Crystal & Space group & Theory & Result \\
\hline
Fe1 O4 Rb2 Tl1 & I-4 & r²SCAN+U & mean Bader charge (Rb) 0.85 e; mean Bader charge (Tl) 1.43 e; mean Bader charge (Fe) 1.78 e; mean Bader charge (O) -1.23 e \\
orthorhombic Mg$_2$ZrPd$_2$ intermetallic & Cmmm & r2SCAN meta-GGA & absorption of a small sphere in water (400 to 700 nm) 23 μm²/μm³; absorption of a small sphere in water (700 to 1350 nm) 4.5 μm²/μm³ \\